First-principles data

r2SCAN+rVV10 on rev-vdW-DF2 geometries run on pristine (111) facet of Pt, ordered monolayer of the carboxylic acid C12H24O3 (R-COOH → RCOO* + ½ H2, R = 11-hydroxyundecyl), 3.75 molecules per nm², 1 per cell (remark: not checked against measurements) finished: reaction energy per molecule (from the uncoated surface and the gas, negative if favourable) = -1.30 eV, work function of the uncoated surface = 5.84 eV
BEEF-vdW on rev-vdW-DF2 geometries run on bare GaN(101̄0) surface, ordered monolayer of the phosphonic acid C11H25O3P (R-PO(OH)2 → RPO3H* + H*, R = undecyl, H* on a surface anion), 3.04 molecules per nm², 1 per cell (remark: not checked against measurements; protons moved, so the layer isn't quite the equation's product) finished: reaction energy per molecule (from the uncoated surface and the gas, negative if favourable) = -5.47 eV